We ran RPBE//rev-vdW-DF2 on the reaction Pt(acac)2(g) + 16 N2O(g) → Pt(s) + 10 CO2(g) + 7 H2(g) + 16 N2(g) (acac: acetylacetonate) (remark: this method missed its lab check, putting depositions too far uphill) and found that its electronic energy of reaction is -37.66 eV, its Δ_rG at 200 °C, p_i = 1 bar for every gas is -50.23 eV, its Δ_rG at 300 °C, p_i = 1 bar for every gas is -52.41 eV and its Δ_rG at 400 °C, p_i = 1 bar for every gas is -54.64 eV.
When the reaction Ir(hfac)(CO)2(g) + 1/2 BH3(g) → Ir(s) + 1/2 BH2OC(CF3)(CHC(CF3)(O))(g) + 1/2 Hhfac(g) + 2 CO(g) (Hhfac: hexafluoroacetylacetone (enol), hfac: hexafluoroacetylacetonate) is calculated with rev-vdW-DF2 (remark: this method missed its lab check, putting depositions too far uphill), the electronic energy of reaction is 0.30 eV, the Δ_rG at 200 °C, p_i = 1 bar for every gas is -0.83 eV, the Δ_rG at 300 °C, p_i = 1 bar for every gas is -1.05 eV and the Δ_rG at 400 °C, p_i = 1 bar for every gas is -1.27 eV.